Simulation summary

compound	method	mass enhancement in the Gutzwiller approximation
L12 Fe3Pt	r2SCAN+Gutzwiller	1.32